Computed values

A germanium atom occupying a lanthanum lattice site in cubic La₂O₃ (site 8a, first coordination shell 6 × O, average site–O distance 2.45 Å) was studied in HSE06, where its r_min(Ge–O), charge state q = +1 equals 1.78 angstrom, its Ge off-site displacement, q = +1 equals 0.68 angstrom, its r_min(Ge–O), charge state q = -1 equals 1.96 angstrom and its Ge off-site displacement, q = -1 equals 0.57 angstrom.
Within DD-RSH-CAM, a germanium atom occupying a titanium lattice site in tetragonal perovskite BaTiO₃ (remark: the perfect host is probably unstable at 0 K; this charge state isn't settled) is found to have a r_min(Ge–O), charge state q = -2 of 1.92 angstrom and a Ge off-site displacement, q = -2 of 0.16 angstrom.